[r2SCAN + Landauer transport] Σ59 (7-13)[11-2] symmetric tilt grain boundary in CsCl-type RuAl (remark: this method missed its lab check on pure metals' clean boundaries): areal resistance = 1.13 fΩ m², mean reflection coefficient for electrons = 60.0 %, area-normalised Landauer conductance, G/A = 0.5321 ×10¹⁵ S/m²
[LAK + Landauer transport] the L12 Al3Sc(111) / about 5 Å of melt-quenched TaN / L12 Al3Sc(111) junction, the lowest in energy of 3 small samples, listed from the bottom up, close-packed rows parallel, the two leads aligned (remark: the same calculation in r2SCAN missed its lab check on sharp joins of pure metals; a learned potential made the glass; the film has reacted with the leads): areal resistance = 3.86 fΩ m², mean reflection coefficient for electrons = 67.6 %, area-normalised Landauer conductance, G/A = 0.1751 ×10¹⁵ S/m²
[PBEsol + Landauer transport] Ru(0001)/B/Ru(0001) sandwich (hcp Ru, 12.3 B atoms per nm²), stacking from bottom to top, close-packed rows parallel (remark: the same calculation in r2SCAN missed its lab check on sharp joins of pure metals; an idealized interface): areal resistance = 0.582 fΩ m², mean reflection coefficient for electrons = 49.6 %, area-normalised Landauer conductance, G/A = 0.8521 ×10¹⁵ S/m²
[r2SCAN + Landauer transport] the asymmetric 44.4° grain boundary (1 -11 5)/(-1 -1 1) (Σ21) in fluorite CoSi2 (remark: this method missed its lab check on pure metals' clean boundaries; a form of nearly equal energy has another resistance): areal resistance = 3.34 fΩ m², mean electron reflection probability for incidence from the (1 -11 5) grain = 72.7 %, mean electron reflection probability for incidence from the (-1 -1 1) grain = 73.5 %, area-normalised Landauer conductance, G/A = 0.2190 ×10¹⁵ S/m²
[PBEsol + Landauer transport] antiphase boundary on (0 1 1) with displacement vector 1/2[1 0 0] in fluorite PtAl2 (remark: the same calculation in r2SCAN missed its lab check on pure metals' clean boundaries): areal resistance = 0.800 fΩ m², mean reflection coefficient for electrons = 41.8 %, area-normalised Landauer conductance, G/A = 0.5222 ×10¹⁵ S/m²
[LAK + Landauer transport] the Σ3 (771)/(113)[1-10] asymmetric tilt grain boundary in fcc Rh (remark: the same calculation in r2SCAN missed its lab check): areal resistance = 0.227 fΩ m², mean electron reflection probability for incidence from the (771) grain = 34.3 %, mean electron reflection probability for incidence from the (113) grain = 35.5 %, area-normalised Landauer conductance, G/A = 1.538 ×10¹⁵ S/m²
[r2SCAN + Landauer transport] D023 Al3Zr(114) / 7.7 Cl atoms per nm² / D023 Al3Zr(114) junction, listed from the bottom up, close-packed rows parallel, the two leads twinned (remark: this method missed its lab check on sharp joins of pure metals; an idealized interface; a lower structure may exist): areal resistance = 7.80 fΩ m², mean reflection coefficient for electrons = 74.8 %, area-normalised Landauer conductance, G/A = 0.09591 ×10¹⁵ S/m²
[PBEsol + Landauer transport] the C11b MoSi2(110) / 4 atomic planes of bcc Ta(110) / C11b MoSi2(110) junction, listed from the bottom up, matched at 3:7:3 surface cells, strained by up to 2.1%, each crystal's close-packed rows turned from the last one's by 6° then 6° (remark: the same calculation in r2SCAN missed its lab check on sharp joins of pure metals; an idealized interface; sensitive to the cell, as the crystal has few channels): areal resistance = 10.0 fΩ m², mean reflection coefficient for electrons = 54.6 %, area-normalised Landauer conductance, G/A = 0.05456 ×10¹⁵ S/m²
[r2SCAN + Landauer transport] asymmetric 27.8° grain boundary (2 -8 7)/(-10 4 1) (Σ13) in CsCl-type RhAl (remark: this method missed its lab check on pure metals' clean boundaries; a lower structure may exist; a form of nearly equal energy has another resistance): areal resistance = 3.56 fΩ m², mean electron reflection probability for incidence from the (2 -8 7) grain = 59.3 %, mean electron reflection probability for incidence from the (-10 4 1) grain = 62.0 %, area-normalised Landauer conductance, G/A = 0.1702 ×10¹⁵ S/m²
[LAK + Landauer transport] a fault with a vector of about [0 -0.15 0.33], which began as the W-rich antiphase boundary on (0 0 1) with displacement vector 1/3[0 0 1] in C11b WSi2 (remark: the same calculation in r2SCAN missed its lab check on pure metals' clean boundaries; it slid to another displacement vector as it relaxed; sensitive to the cell, as the crystal has few channels): areal resistance = 7.58 fΩ m², mean reflection coefficient for electrons = 49.0 %, area-normalised Landauer conductance, G/A = 0.06463 ×10¹⁵ S/m²
[PBEsol + Landauer transport] the Σ3 (110)/(114)[1-10] asymmetric tilt grain boundary in rock-salt ZrN (remark: the same calculation in r2SCAN missed its lab check on pure metals' clean boundaries): areal resistance = 1.41 fΩ m², mean electron reflection probability for incidence from the (110) grain = 61.9 %, mean electron reflection probability for incidence from the (114) grain = 60.3 %, area-normalised Landauer conductance, G/A = 0.4334 ×10¹⁵ S/m²
[r2SCAN + Landauer transport] the hcp Re(0001) / fcc Cu(111) junction, listed from the bottom up, matched at 13:16 surface cells, strained by up to 0.8%, each crystal's close-packed rows turned from the last one's by 14° (remark: this method missed its lab check; an idealized interface): areal resistance = 1.43 fΩ m², mean electron reflection probability for incidence from the lower Re = 69.6 %, average probability that an electron coming from the upper Cu is reflected = 59.6 %, area-normalised Landauer conductance, G/A = 0.4504 ×10¹⁵ S/m²
[r2SCAN + Landauer transport] (771)_1/(-5-57)_2 asymmetrical tilt boundary (Σ = 9, [1-10] axis) in f.c.c. iridium (remark: this method missed its lab check): areal resistance = 0.599 fΩ m², mean electron reflection probability for incidence from the (771) grain = 55.0 %, mean electron reflection probability for incidence from the (-5-57) grain = 53.0 %, area-normalised Landauer conductance, G/A = 0.9013 ×10¹⁵ S/m²
[PBEsol + Landauer transport] the hcp Ru(0001) / 7 atomic planes of Ta-terminated rock-salt TaN(111) / fcc Cu(111) junction, listed from the bottom up, matched at 12:9:13 surface cells, strained by up to 1.4%, each crystal's close-packed rows turned from the last one's by 30° then 14° (remark: the same calculation in r2SCAN missed its lab check on sharp joins of pure metals; an idealized interface; a lower structure may exist): areal resistance = 1.59 fΩ m², mean electron reflection probability for incidence from the lower Ru = 75.0 %, average probability that an electron coming from the upper Cu is reflected = 61.3 %, area-normalised Landauer conductance, G/A = 0.4293 ×10¹⁵ S/m²
[PBEsol + Landauer transport] Σ67 (972)[-111] symmetric tilt grain boundary in bcc Mo (remark: the same calculation in r2SCAN missed its lab check): areal resistance = 0.731 fΩ m², mean reflection coefficient for electrons = 47.2 %, area-normalised Landauer conductance, G/A = 0.6452 ×10¹⁵ S/m²
[r2SCAN + Landauer transport] C11b MoSi2(110) / about 10 Å of melt-quenched TaN / C11b MoSi2(110) junction, average of 3 small cells, bottom to top, close-packed directions parallel (remark: this method missed its lab check on sharp joins of pure metals; a learned potential made the glass; sensitive to the cell, as the crystal has few channels): areal resistance = 17.5 fΩ m²
[PBEsol with spin–orbit coupling + Landauer transport] hcp–bcc heterophase boundary joining Re(0001) to W(110), stacking from bottom to top, 15:14 coincidence cell, strain ≤ 0.7%, close-packed rows rotated by 11° from one crystal to the next (remark: the same calculation in r2SCAN missed its lab check; an idealized interface; may not be converged): areal resistance = 1.54 fΩ m², mean electron reflection probability for incidence from the lower Re = 64.5 %, average probability that an electron coming from the upper W is reflected = 50.4 %, area-normalised Landauer conductance, G/A = 0.3741 ×10¹⁵ S/m²
[PBEsol + Landauer transport] fcc Cu(111) / Lu-terminated CrB-type LuSi(010) junction, bottom → top, 6:2 surface cells, ε_max = 3%, close-packed rows ∥ (remark: the same calculation in r2SCAN missed its lab check on sharp joins of pure metals; an idealized interface): areal resistance = 2.93 fΩ m², mean electron reflection probability for incidence from the lower Cu = 82.1 %, averaged electron reflection probability from the overlying LuSi side = 35.1 %, area-normalised Landauer conductance, G/A = 0.1999 ×10¹⁵ S/m²
[PBEsol + Landauer transport] the asymmetric 45.0° grain boundary (4 -4 1)/(-1 -14 10) (Σ99) in fcc Cu (remark: the same calculation in r2SCAN missed its lab check; a form of nearly equal energy has another resistance): areal resistance = 0.208 fΩ m², mean reflection coefficient for electrons = 19.5 %, area-normalised Landauer conductance, G/A = 0.9374 ×10¹⁵ S/m²
[LAK + Landauer transport] CsCl-type RuAl(110) / MnP-type NiSi(010) junction, stacking from bottom to top, 9:4 coincidence cell, strain ≤ 2%, close-packed rows rotated by 9° from one crystal to the next (remark: the same calculation in r2SCAN missed its lab check on sharp joins of pure metals; an idealized interface; may not be converged; a lower structure may exist): areal resistance = 2.32 fΩ m², mean electron reflection coefficient for incidence from the bottom RuAl layer = 79.3 %, averaged electron reflection probability from the overlying NiSi side = 49.1 %, area-normalised Landauer conductance, G/A = 0.2771 ×10¹⁵ S/m²
[PBEsol + Landauer transport] the asymmetric 61.9° grain boundary (1 -5 5)/(-7 -1 1) (Σ17) in fcc Ag (remark: the same calculation in r2SCAN missed its lab check): areal resistance = 0.163 fΩ m², mean electron reflection probability for incidence from the (1 -5 5) grain = 14.2 %, mean electron reflection probability for incidence from the (-7 -1 1) grain = 11.0 %, area-normalised Landauer conductance, G/A = 0.7718 ×10¹⁵ S/m²
[PBEsol + Landauer transport] Σ7 (21-30)[0001] symmetric tilt grain boundary in hcp Ti (remark: the same calculation in r2SCAN missed its lab check; a lower structure may exist; may depend on the cell's size; its magnetic state is unsure): areal resistance = 2.39 fΩ m², mean reflection coefficient for electrons = 60.2 %, area-normalised Landauer conductance, G/A = 0.2518 ×10¹⁵ S/m²
[LAK + Landauer transport] N-decorated interface (8 N/nm²) between two Si-terminated fluorite NiSi2(111) crystals, listed from the bottom up, close-packed rows parallel, the two leads twinned (remark: the same calculation in r2SCAN missed its lab check on sharp joins of pure metals; an idealized interface; a lower structure may exist): areal resistance = 7.49 fΩ m², mean reflection coefficient for electrons = 80.5 %, area-normalised Landauer conductance, G/A = 0.1075 ×10¹⁵ S/m²
[PBEsol + Landauer transport] the Si-terminated fluorite CoSi2(111) / 4 atomic planes of bcc W(110) / Si-terminated fluorite CoSi2(111) junction, listed from the bottom up, matched at 8:15:8 surface cells, strained by up to 3.4%, each crystal's close-packed rows turned from the last one's by 5° then 5°, the two leads aligned (remark: the same calculation in r2SCAN missed its lab check on sharp joins of pure metals; an idealized interface): areal resistance = 3.07 fΩ m², mean reflection coefficient for electrons = 71.7 %, area-normalised Landauer conductance, G/A = 0.2337 ×10¹⁵ S/m²
[PBEsol with spin–orbit coupling + Landauer transport] bcc Mo(110) / fluorite PtAl2(110) junction, stacking from bottom to top, 14:4 coincidence cell, strain ≤ 2.5%, close-packed rows rotated by 14° from one crystal to the next (remark: the same calculation in r2SCAN missed its lab check on sharp joins of pure metals; an idealized interface): areal resistance = 1.61 fΩ m², mean electron reflection probability for incidence from the lower Mo = 68.1 %, averaged electron reflection probability from the overlying PtAl2 side = 55.5 %, area-normalised Landauer conductance, G/A = 0.3827 ×10¹⁵ S/m²
[LAK + Landauer transport] Σ67 (337)[1-10] symmetric tilt grain boundary in fcc Au (remark: the same calculation in r2SCAN missed its lab check; a lower structure may exist; may depend on the cell's size; the boundary changed form in its last relaxation): areal resistance = 0.0958 fΩ m², mean reflection coefficient for electrons = 7.71 %, area-normalised Landauer conductance, G/A = 0.8049 ×10¹⁵ S/m²
[r2SCAN + Landauer transport] bcc Mo(110) / Zr-terminated CrB-type ZrSi(010) junction, bottom → top, 12:6 surface cells, ε_max = 1.7%, close-packed rows ∥ (remark: this method missed its lab check on sharp joins of pure metals; an idealized interface): areal resistance = 4.11 fΩ m², mean electron reflection probability for incidence from the lower Mo = 86.0 %, averaged electron reflection probability from the overlying ZrSi side = 45.2 %, area-normalised Landauer conductance, G/A = 0.1597 ×10¹⁵ S/m²
[r2SCAN + Landauer transport] fcc Rh(111) / one sheet of h-BN / fcc Rh(111) junction, listed from the bottom up, matched at 13:16:13 surface cells, strained by up to 1.8%, each crystal's close-packed rows turned from the last one's by 14° then 14°, the two leads aligned, taking the sheet's zigzag rows (remark: this method missed its lab check on sharp joins of pure metals; an idealized interface; a layer is distorted or partly rebuilt): areal resistance = 2.08 fΩ m², mean reflection coefficient for electrons = 82.0 %, area-normalised Landauer conductance, G/A = 0.3942 ×10¹⁵ S/m²
[r2SCAN + Landauer transport] Si substituting for Ti at the asymmetric 82° grain boundary (-1 3 -2)/(-1 0 1) in C54 TiSi2, lowest arrangement found, 9.93 antisite atoms per nm², with a the shortest axis and c the longest (remark: this method missed its lab check on pure metals' clean boundaries; a lower structure may exist): areal resistance = 3.39 fΩ m², mean electron reflection probability for incidence from the (-1 3 -2) grain = 68.0 %, mean electron reflection probability for incidence from the (-1 0 1) grain = 68.8 %, area-normalised Landauer conductance, G/A = 0.2014 ×10¹⁵ S/m²
[LAK + Landauer transport] Σ37 (743)[-111] symmetric tilt grain boundary in CsCl-type IrAl (remark: the same calculation in r2SCAN missed its lab check on pure metals' clean boundaries; may depend on the cell's size; may not be converged): areal resistance = 8.37 fΩ m², mean reflection coefficient for electrons = 70.3 %, area-normalised Landauer conductance, G/A = 0.08399 ×10¹⁵ S/m²
[LAK + Landauer transport] Ru2Al3(110)/O/Ru2Al3(110) sandwich (Os2Al3-type Ru2Al3, 3.2 O atoms per nm²), stacking from bottom to top, close-packed rows parallel (remark: the same calculation in r2SCAN missed its lab check on sharp joins of pure metals; an idealized interface): areal resistance = 1.13 fΩ m², mean reflection coefficient for electrons = 36.5 %, area-normalised Landauer conductance, G/A = 0.3226 ×10¹⁵ S/m²
[PBEsol with spin–orbit coupling + Landauer transport] bcc W(110) / Al-terminated θ-CuAl2(110) junction, stacking from bottom to top, 11:4 coincidence cell, strain ≤ 2.3%, close-packed rows rotated by 13° from one crystal to the next (remark: the same calculation in r2SCAN missed its lab check on sharp joins of pure metals; an idealized interface; may not be converged; a lower structure may exist): areal resistance = 2.96 fΩ m², mean electron reflection probability for incidence from the lower W = 67.4 %, averaged electron reflection probability from the overlying CuAl2 side = 73.4 %, area-normalised Landauer conductance, G/A = 0.2377 ×10¹⁵ S/m²